ωB97M-V//ωB97X-D3(BJ) gives the prereaction complex for the addition MoO2F2(g) + HCHO(g) → Mo(HCOO)(OH)F2(g) (calculated as a singlet) (remark: not checked against measurements) an enthalpy at 298 K relative to the separated reactants of -43.5 kJ/mol.

r²SCAN predicts that wurtzite-structure AlN containing 8.33 at.% calcium and 8.33 at.% hafnium relative to total cations ((0001) film, +3% epitaxial strain, one Al40Ca4Hf4N48 SQS supercell) (remark: the same calculation in r2SCAN+rVV10 missed its lab check) has an electromechanical coupling kt² of 20.3 %.

TASK on r²SCAN geometries predicts that In-site-doped InAs (F-43m) with 6.6×10²⁰ Be atoms per cm³ (3.7% of that sublattice) (ordered neutral dopants, r2SCAN+rVV10 lattice parameters of the pristine host, spin-orbit coupling neglected) (remark: not checked against measurements) has a shift of the valence band edge on doping (aligned at the host's cores) of 0.033 eV, a spectral weight kept by the valence band edge of 98 %, a share of the valence band edge on Be of 0.2 %, a shift of the conduction band edge on doping (aligned at the host's cores) of 0.078 eV, a spectral weight kept by the conduction band edge of 99 % and a share of the conduction band edge on Be of 1.2 %.

rev-vdW-DF2//r²SCAN+rVV10 predicts that the etch step *AlF + *F → AlF2(g) (the Al is an adatom, and takes F from the terrace) on (110) surface of RuAl with 9.0 terrace F per nm² (1.00 nm^2 surface supercell) (remark: not checked against measurements; its electronic state is in doubt; r2SCAN+rVV10's magnetism here may be an artefact) has a reaction energy (to the adsorbed products, before desorption) of -0.25 eV.